| Compound | Space group | System | Theory | Remark | Result |
|---|---|---|---|---|---|
| ScMg5Ca4(110) | P4/mmm | 10.7 Å thick film | r²SCAN | - | surface energy 0.68 J/m² |
| Cu6AgIr | P4/mmm | neutral Cu on the Ir site (Cu_Ir), 32-atom supercell, referenced to the pure elements | GGA-PBEsol | - | defect formation energy -0.63 eV |
| LaCo2 | P6/mmm | Lu substituting for La, 1 in 8 | GGA-PBEsol | - | density of states within about 0.4 eV of the Fermi level 1.077 states/eV per atom; spin polarisation near the Fermi level -47.94 %; net spin moment of the cell 10.22 μB; largest spin moment on one atom 0.759 μB |
| scandium monotelluride (ScTe) | P63/mmc | Nb incorporated on the Sc sublattice (Nb_Sc), 1/16 substitution | PET-MAD-S 1.6 (machine-learned potential) | - | substitution energy 2.49 eV |
| Ga7InP6Sb2 | Pm | Ge incorporated on the Sb sublattice (Ge_Sb) (next to 3 Ga and 1 In), 1/4 substitution | r²SCAN | - | lattice constant a 8.017 Å; lattice constant b 3.924 Å; lattice constant c 12.11 Å; mean distance from the doped site to its 4 nearest neighbours 2.457 Å; change in volume per atom -1.626 % |
| CuTi4Si4 | C2/m | neutral Ti interstitial (Ti_i), 27-atom host supercell | GGA-PBEsol | - | density of states within about 0.4 eV of the Fermi level 0.522 states/eV per atom |
| scheelite-type hafnium germanate | - | - | GW (G₀W₀@r2SCAN) | - | calculated widest gap near the Fermi level 6.569 eV; calculated gap between filled and empty levels 6.569 eV |
| In2Al | C2/c | (001) surface, 8.9 Å film | r²SCAN | doubtful | density of states within about 0.2 eV of the Fermi level 0.390 states/eV per atom |
| RhU2C2 | I4/mmm | B incorporated on the C sublattice (B_C), 1/10 substitution | MACE-MPA-0 (machine-learned potential) | - | substitution energy 1.13 eV |
| La2PdAgGe2 | P-6m2 | - | HSE | - | calculated band gap 0.00 eV |
| Al2AsP | P4/mmm | - | LDA | - | volume 16.7 Å³ per atom |
| ZrHf3Sn4S12 | Pm | - | PET-OMAD-S (machine-learned potential) | - | energy of formation -1.17 eV per atom |
| InSc4N3 | P63/mmc | neutral N vacancy (V_N) (site 2 of 2), 48-atom supercell, referenced to the pure elements | HSE | doubtful: it includes the strain energy of another functional's geometry | defect formation energy 4.68 eV |
| Cd2Ba2Se3SO16 | P1 | - | MACE-MPA-0 (machine-learned potential) | - | energy of formation -1.56 eV per atom |
| Al7Cu2Ca3 | C2/m | Ag incorporated on the Cu sublattice (Ag_Cu), 1/6 substitution | GGA-PBEsol | - | substitution energy 0.11 eV |
| Zn3Sb2 | P-1 | (100) surface, 16.9 Å film | WC | - | ionization potential 4.34 eV |
| AlHfC2(110) | P4/mmm | 11.3 Å thick film | optB88-vdW | - | work function 4.45 eV |
| CaRb2Cl2I2 | I4/mmm | neutral Rb interstitial (Rb_i), 35-atom supercell, referenced to the pure elements | LDA | doubtful: it includes the strain energy of another functional's geometry | defect formation energy 0.78 eV |
| SnMoW | I4/mmm | Mn incorporated on the Mo sublattice (Mn_Mo), 1/10 substitution | GGA-PBEsol | - | density of states within about 0.4 eV of the Fermi level 0.430 states/eV per atom |
| K2SCl4Br2 | I4/m | (101) surface, 22.7 Å film | GGA-PBEsol | - | electron affinity 4.43 eV |
| WPd4Au | Pmmm | Ni substituting for Pd (next to 4 Au, 7 Pd and 1 W), 1 in 24 | HSE | - | substitution energy 0.69 eV |
| AgNiRu2 | Cmmm | Cu incorporated on the Ag sublattice (Cu_Ag), 1/9 substitution | HSE | - | substitution energy -1.17 eV |
| MoVS4 | - | Cl substituting for S (next to 2 Mo and 1 V) in a sheet, 1 in 24 | HISS | doubtful | work function 6.18 eV |
| CsHIF7 | P-1 | K substituting for Cs, 1 in 4 | DD-r2SCANH | - | calculated widest gap near the Fermi level 9.786 eV; calculated gap between filled and empty levels 9.786 eV |